First-principles data

Crystal; Space group; Case; Theory; Remark; Result; experiment
Tl2RaGeTe4; I-42m; (110) surface; r²SCAN; -; surface energy σ 0.15 J/m2; -
TiCeGe2; #11; -; r²SCAN; the magnetic order is undecided; "largest site-resolved magnetic moment 0.95 μ_B; μ0M 0.00 T; absolute value of the spin polarization at EF 0.00 %"; -
GeSb4Se4; #156; -; r2SCAN+D4; -; volume 27.9 Å³/atom; -
MoMg3O6; #2; without spin polarization; r2SCAN+U; -; mass per unit volume 4.18 g cm⁻³; -
InFe16Ti4Hf3; #215; -; r²SCAN; -; bulk modulus B 147 GPa; -
PdNiF4; #13; -; r2SCAN+U; -; enthalpy of formation -1.85 eV atom⁻¹; -
HfNa2F6; #162; -; r²SCAN; -; "G-modulus 26 GPa; Young's modulus 66 GPa"; -
Pd5As3; Pmm2; -; r2SCAN+rVV10; -; volume 16.2 Å³/atom; -
NiAlO2; P21/m; -; r2SCAN+U; -; "mass per unit volume 4.94 g cm⁻³; energy above the convex hull of competing phases 233 meV atom⁻¹"; -
Li4Mg4Zn4Ta7VN20; P1; -; HSE06; -; calculated VBM–CBM gap 3.57 eV; -
CaNa4SI4; #139; -; r²SCAN; -; net magnetization 0.00 μ_B/atom; -
CoPd2CuGe2; C2/m; double counting: fixed, bands: r2scan, kelvin: 600; r2SCAN+DMFT at 600 K with a fixed double counting, paramagnetic; -; "band gap of the paramagnetic state from DMFT 0.0 eV; maximum single-axis long-lived local moment of the paramagnetic phase from DMFT 0.49 μ_B; highest DMFT-calculated instantaneous local moment along the quantization axis 1.44 μ_B"; -
YPSe3; #62; -; r2SCAN+rVV10; -; net magnetization 0.00 μ_B/atom; -
Mn2Be2Zn2Ba2As2Te5; #119; -; HSE06; -; "calculated smallest direct band-gap energy Eg,dir 1.29 eV; calculated SOC-corrected band gap 1.16 eV"; -
Ga3MnO6; #73; -; r2SCAN+U; -; net magnetization 0.00 μ_B/atom; -
Fe2BaO4; #36; -; r2SCAN+U; -; net magnetization 0.00 μ_B/atom; -
CrCoN2; #115; -; PBEsol; -; net magnetization 0.23 μ_B/atom; -
MgSmBa2N3; #8; -; r²SCAN; -; enthalpy of formation -0.95 eV atom⁻¹; -
Be19B2C9; #186; -; r²SCAN; -; "direction-averaged CLTE at room temperature (full QHA with r2SCAN) 7.2 10⁻⁶/K; absolute ratio of negative- to positive-Grüneisen mode contributions to thermal expansion at room temperature, calculated with r²SCAN 0.00 %"; -
BeB2C2; Pnnm; -; r²SCAN; -; volume 6.2 Å³/atom; -
VFe; Fd-3m; -; OFR2; -; enthalpy of formation -0.13 eV atom⁻¹; -
FeNi2F7; #18; -; r2SCAN+U; -; net magnetization 0.00 μ_B/atom; -
RuO3; #14; -; r2SCAN+rVV10; -; "mass per unit volume 5.77 g cm⁻³; cohesive energy per atom 4.63 eV atom⁻¹; electronic DOS g(EF) 0.429 per eV per atom"; -
α-As2Te3; C2/m; -; HSE06; -; "calculated smallest direct band-gap energy Eg,dir 0.81 eV; calculated SOC-corrected band gap 0.46 eV"; band gap = 1.0 eV (monoclinic, 0 K)